Computed values

At the EV93 level, a tellurium atom occupying a selenium lattice site (TeSe) (next to 1 Cu and 1 Nb) in monoclinic KCu2NbSe4 (space group Pm, #6) (1 out of 16) shows a calculated largest E_g near the Fermi energy of 1.565 eV and a calculated highest occupied to lowest unoccupied eigenvalue gap of 1.565 eV.